Calculated properties

Cs5F4Cl (C2/m) / HSE06 / lattice constant a: 14.60 Å / lattice constant b: 4.390 Å / lattice constant c: 11.05 Å / density: 4.160 g/cm³ / mean distance to the nearest neighbour: 3.027 Å / β of the conventional cell: 118.9 °
In4Ga2Te3Se3 (P3m1), P substituting for Te (site 3 of 3), 1 in 9 / r2SCAN+D3(BJ) / lattice constant a: 4.087 Å / lattice constant c: 25.08 Å / mean distance from the doped site to its 3 nearest neighbours: 2.486 Å / change in volume per atom: -2.038 %
CoMoTiV (P4mm, no. 99) / r²SCAN / lattice constant a: 3.028 Å / lattice constant c: 5.971 Å / density: 7.696 g/cm³ / mean distance to the nearest neighbour: 2.583 Å / shortest distance between two atoms: 2.575 Å
Hf3S4Te2 (C2/m, no. 12) / r2SCAN+D3(BJ) / lattice constant a: 15.07 Å / lattice constant b: 3.717 Å / lattice constant c: 8.922 Å / density: 6.433 g/cm³ / mean distance to the nearest neighbour: 2.591 Å / β of the conventional cell: 108.3 °
Mo2S8VZr (Imm2, no. 44), indium replacing molybdenum, substituted fraction x = 1/4 / r2SCAN+D3(BJ) / lattice constant a: 3.350 Å / lattice constant b: 24.07 Å / lattice constant c: 5.823 Å / mean distance from the doped site to its 6 nearest neighbours: 2.589 Å / change in volume per atom: 4.317 %
Pt3Ag2 (P-3m1), Ir substituting for Pt (next to 3 Ag and 9 Pt), 1 in 21 / r²SCAN / lattice constant a: 2.768 Å / lattice constant c: 11.95 Å / mean distance from the doped site to its 12 nearest neighbours: 2.810 Å / change in volume per atom: -0.143 %
Pb7S4Se3 (P1), As substituting for Se (site 2 of 3), 1 in 6 / GGA-PBEsol / lattice constant a: 4.228 Å / lattice constant b: 4.228 Å / lattice constant c: 21.09 Å / mean distance from the doped site to its 6 nearest neighbours: 2.992 Å / change in volume per atom: -0.832 %
Co2Cu2Al (R-3m), Pb substituting for Al, 1 in 7 / r²SCAN (remark: doubtful: the cells may be in different spin or electronic states, so their differences needn't come from the stated change) / lattice constant a: 2.625 Å / lattice constant c: 30.35 Å / mean distance from the doped site to its 12 nearest neighbours: 2.664 Å / change in volume per atom: 7.171 %
RuNi3Si8 (Fmmm), As substituting for Si, 1 in 16 / r²SCAN / lattice constant a: 7.738 Å / lattice constant b: 7.731 Å / lattice constant c: 10.92 Å / mean distance from the doped site to its 10 nearest neighbours: 2.630 Å / change in volume per atom: 1.627 %
ordered Sr2Sb0.5As0.5 (P4/mmm, no. 123), barium replacing strontium, substituted fraction x = 1/16 / r²SCAN / lattice constant a: 5.406 Å / lattice constant c: 7.691 Å / mean distance from the doped site to its 10 nearest neighbours: 3.650 Å / change in volume per atom: 1.145 %
As2BaGe2 (P4_2mc, no. 105) / r²SCAN / lattice constant a: 7.860 Å / lattice constant c: 8.707 Å [observed: a = 7.786, c = 8.664 Å (single crystal, X-ray diffraction)]
TiI2O7 (Cmc21), Se substituting for O (site 1 of 4), 1 in 28 / GGA-PBEsol / lattice constant a: 10.46 Å / lattice constant b: 8.037 Å / lattice constant c: 7.411 Å / mean distance from the doped site to its 2 nearest neighbours: 2.522 Å / change in volume per atom: 7.539 %